First-principles data

At the rev-vdW-DF2 level, TiSnTaSe6 [P3m1] (remark: doubtful: it includes the strain energy of another functional's geometry) shows a ΔEf of -0.72 eV/atom.
At the PET-OMAD-S (machine-learned potential) level, BeAg2SnS4 [No. 121] (remark: without LO-TO splitting) shows a highest-frequency Γ mode without LO–TO splitting of 548 cm^-1.
According to AM05, YZrLi2 [Fm-3m] (on the lattice of YZrZn2) has a near-Fermi-level density of states (DOS, window half-width ≈ 0.2 eV) of 1.326 states/eV per atom.
At the MS1 level, Cd3Hg2Se5 [No. 119] (uniaxial strain ε = +2% along [100]) (remark: doubtful: the gap is so narrow that the bands may be crossed or inverted) shows a calculated Eg (direct) of 0.095 eV.